Computed values

rVV10 predicts that NbBrCl in P3m1 (on the lattice of VBrCl) (remark: doubtful: a missing or small moment may come from starting with too little spin, or none) has a density of states N(E) averaged over approximately EF ± 0.2 eV of 0.838 states/eV per atom and an average electron speed at the Fermi level of 3.824 10⁵ m/s. HSE gives zeta-Ti4N3 a density of states N(E) averaged over approximately EF ± 0.2 eV of 0.340 states/eV per atom. r²SCAN gives SrNiAgZn2 in #63 a density of states N(E) averaged over approximately EF ± 0.2 eV of 0.510 states/eV per atom. HSE predicts that Fr2WOCl5 in #107 (remark: doubtful: the average over energy may be far from the value at the Fermi level itself, and can even change the other way) has a density of states N(E) averaged over approximately EF ± 0.2 eV of 0.510 states/eV per atom. DFT-LDA predicts that CaLaS2 in R-3m (on the lattice of CaYS2) has a density of states N(E) averaged over approximately EF ± 0.2 eV of 0.330 states/eV per atom and an average electron speed at the Fermi level of 6.500 10⁵ m/s. r²SCAN gives SrYGa4 in #119 a density of states N(E) averaged over approximately EF ± 0.2 eV of 0.524 states/eV per atom. HSE gives Pt3Rh in #221 (at p = 6 GPa) a density of states N(E) averaged over approximately EF ± 0.2 eV of 1.274 states/eV per atom and an average electron speed at the Fermi level of 3.998 10⁵ m/s. r²SCAN gives A15 V3Ga (under biaxial strain of +3% in the (001) plane) a density of states N(E) averaged over approximately EF ± 0.2 eV of 1.408 states/eV per atom and an average in-plane stress (tensile positive) of 6.186 GPa. HSE gives TaPt2 in #63 (ε_[100] = -1.5%, uniaxial) a density of states N(E) averaged over approximately EF ± 0.2 eV of 0.279 states/eV per atom, a strain energy of 4.770 meV/atom and a uniaxial stress σ (positive in tension) of -6.080 GPa. WC predicts that ScRuCo2C in #123 (under biaxial strain of +2% in the (001) plane) has a density of states N(E) averaged over approximately EF ± 0.2 eV of 0.428 states/eV per atom, a spin polarization near the Fermi level of -48.40 % and a largest local spin magnetic moment μ_spin of 0.574 μB. rev-vdW-DF2 gives B19 TiPt in #51 (under biaxial strain of -2% in the (001) plane) a density of states N(E) averaged over approximately EF ± 0.2 eV of 0.922 states/eV per atom and an average electron speed at the Fermi level of 3.616 10⁵ m/s. HSE predicts that Zn3PdAg in #15 (lattice parameters set to Ni3PdAg values) has a density of states N(E) averaged over approximately EF ± 0.2 eV of 0.216 states/eV per atom.